Calculated properties

When ScIr2Hf (#225) is calculated with GGA-PBEsol, the cell volume per atom is 16.7 Å³ per atom. When Ca2Au2AsSb (#156) is calculated with SCAN, the electronic density of states near the Fermi level (within about 0.2 eV) is 0.084 states/eV per atom.